{"formula": "V₃Zr₃C", "sg": "Fd-3m", "case": "substitutional nitrogen impurity at the carbon site (N_C), 1 in every 4 substituted", "xc": "r2SCAN-L", "remark": "doubtful: it includes the strain energy of another functional's geometry", "substitution energy [eV]": -2.3}
{"formula": "GaZn₃O₄", "sg": "I-42m", "case": "substitutional lead impurity at the gallium site (Pb_Ga), 1 in every 4 substituted", "xc": "r2SCAN", "substitution energy [eV]": 1.4}
{"formula": "Ni₂Pt₂Co", "sg": "I4mm", "case": "substitutional gold impurity at the platinum site (Au_Pt) (next to 4 Co, 4 Ni and 4 Pt), 1 in every 10 substituted", "xc": "r2SCAN", "substitution energy [eV]": 0.7}
{"formula": "Sn4SbP2", "sg": "R-3m", "case": "Al substituting for Sn (6-fold site), 1 in 16", "xc": "rev-vdW-DF2", "remark": "doubtful: it includes the strain energy of another functional's geometry", "substitution energy [eV]": -0.1}
{"formula": "Zr₂HfB₆", "sg": "P6/mmm", "case": "substitutional titanium impurity at the zirconium site (Ti_Zr), 1 in every 12 substituted", "xc": "PBEsol", "substitution energy [eV]": 0.2}
{"formula": "GaScMg", "sg": "P31m", "case": "substitutional silicon impurity at the gallium site (Si_Ga) (next to 6 Mg and 3 Sc), 1 in every 9 substituted", "xc": "MACE-MPA-0 (machine-learned potential)", "substitution energy [eV]": 0.0}
{"formula": "GaInPSb", "sg": "I2₁2₁2₁", "case": "substitutional sulfur impurity at the phosphorus site (S_P), 1 in every 8 substituted", "xc": "r2SCAN", "remark": "doubtful", "substitution energy [eV]": 0.2}
{"formula": "AuZr₄Ge", "sg": "P4/mcc", "case": "substitutional aluminum impurity at the germanium site (Al_Ge), 1 in every 4 substituted", "xc": "PBEsol", "substitution energy [eV]": 1.3}
{"formula": "WNbSe₃Te", "sg": "P3m1", "case": "substitutional antimony impurity at the tellurium site (Sb_Te) (site 2 of 2), 1 in every 6 substituted", "xc": "LDA", "remark": "doubtful: it includes the strain energy of another functional's geometry", "substitution energy [eV]": 1.1}
{"formula": "ordered Sn₀.₂₅Ge₀.₇₅", "sg": "R-3m", "case": "substitutional silicon impurity at the tin site (Si_Sn), 1 in every 8 substituted", "xc": "PBEsol", "substitution energy [eV]": 0.0}
{"formula": "Ga₅CoU", "sg": "P4/mmm", "case": "substitutional iridium impurity at the cobalt site (Ir_Co), 1 in every 4 substituted", "xc": "r2SCAN+rVV10", "remark": "doubtful: it includes the strain energy of another functional's geometry", "substitution energy [eV]": -1.0}
{"formula": "six-layer hexagonal RuBaO₃", "case": "substitutional phosphorus impurity at the oxygen site (P_O) (site 2 of 2), 1 in every 18 substituted", "xc": "r2SCAN+D3(BJ)-ATM", "substitution energy [eV]": 4.5}